1. (100)-oriented Cs2SnBrI3 surface (Immm, #71), film 11.5 angstroms in thickness: r2SCAN+D3(BJ) ionization potential 4.64 eV
2. chalcopyrite CuInSe2 (I-42d), Bi substituting for In, 1 in 8: PET-MAD-S 1.6 (machine-learned potential) substitution energy 1.64 eV